Task: estimate the ωB97M-V//r²SCAN+rVV10 result for the reaction O-Mo(NMe2)3* → O-MoH(NMe2)2* + MeN=CH2 (β-hydride elimination; following O-H* + Mo(NMe2)4 → O-Mo(NMe2)3* + HNMe2; the grafted Mo is bonded to one O of the surface) on α-cristobalite SiO2(101) with 4.9 single silanols per nm² (1.63 nm² cell) (remark: not checked against measurements).
Answer: forward activation energy 1.19 eV and backward barrier from the adsorbed products 0.18 eV

Task: estimate the ωB97M-V//r²SCAN+rVV10 result for the etch step (*Ge)2(*SiH)SiH + HCl(g) → (*Ge)2SiHCl + *SiH2 (HCl breaking the Si-Si dimer bond; Ge in place of two of the site's Si neighbours) on mono-H-terminated Si(100)-(2×1) (one H bonded to each dimer atom) (1.18 nm^2 surface supercell) (remark: r2SCAN+rVV10 missed its lab check on barriers).
Answer: E<sub>a</sub> from the adsorbed state 1.50 eV, E<sub>TS</sub> relative to the separated reactants 1.34 eV, E<sub>b</sub>,rev 2.39 eV and E<sub>a</sub>,overall (largest rise from any state to a later one) 1.50 eV